Simulation summary

ordered ScTa0.5Nb0.5O4 (No. 82) (-1% biaxial strain parallel to (001)) was studied in PBE0, where its calculated direct band gap equals 6.215 eV.